DFT results

Within DFT (r2SCAN), Fe$_2$Sc$_2$Ge$_2$C in C2/m is found to have a shortest Fe–C bond length of 1.84 Å, a shortest Sc–C bond length of 2.39 Å and a shortest Fe–Ge bond length of 2.40 Å.
Within r2SCAN+rVV10, ordered K0.5Li0.5PuCl4 in P2/m is found to have a shortest Li–Cl bond length of 2.55 Å, a shortest Pu–Cl bond length of 2.66 Å and a shortest K–Cl bond length of 3.00 Å.
InNi$_2$Sr in R3m was studied in DFT (r2SCAN), where its minimum Ni–Ni interatomic distance equals 2.37 Å, its shortest Ni–In bond length equals 2.67 Å and its shortest Sr–Ni bond length equals 3.20 Å.
IrSrBa$_2$ in Cmcm was studied in r2SCAN+rVV10, where its shortest Sr–Ir bond length equals 3.02 Å and its shortest Ba–Ir bond length equals 3.20 Å.
LiAg2AsS4 in I-42m was studied in DFT (r2SCAN), where its shortest As–S bond length equals 2.19 Å, its shortest Ag–S bond length equals 2.53 Å and its shortest Li–S bond length equals 2.53 Å.
Within DFT (r2SCAN), Sc$_5$CSe$_4$ in I4/mmm is found to have a shortest Sc–C bond length of 2.14 Å and a shortest Sc–Se bond length of 2.67 Å.
Within DFT (r2SCAN), TaInNiSe$_3$ in P2$_1$/m is found to have a shortest Ni–Se bond length of 2.35 Å, a shortest Ta–Se bond length of 2.50 Å and a shortest In–Se bond length of 3.04 Å.
Within r2SCAN+rVV10, BaAg2TeSe4 in I222 is found to have a shortest Ag–Se bond length of 2.57 Å, a shortest Te–Se bond length of 2.70 Å and a shortest Ba–Se bond length of 3.40 Å.
MoV$_2$Ti in Immm was studied in DFT (r2SCAN), where its shortest V–Mo bond length equals 2.57 Å and its shortest Ti–Mo bond length equals 2.69 Å.
Within DFT (r2SCAN), Zn$_3$PdLa$_2$Ge$_4$ in P$\bar{4}$m2 is found to have a shortest Zn–Ge bond length of 2.45 Å, a shortest Pd–Ge bond length of 2.57 Å and a shortest La–Ge bond length of 3.29 Å.
Al$_2$Ba$_2$Sb$_3$ in C2/m was studied in r2SCAN+rVV10, where its shortest Al–Sb bond length equals 2.63 Å and its shortest Ba–Sb bond length equals 3.41 Å.
Bi$_2$PbK$_7$B$_{15}$O$_{30}$ in R32 was studied in DFT (r2SCAN), where its shortest B–O bond length equals 1.34 Å, its shortest Bi–O bond length equals 2.34 Å, its shortest Pb–O bond length equals 2.57 Å and its shortest K–O bond length equals 2.75 Å.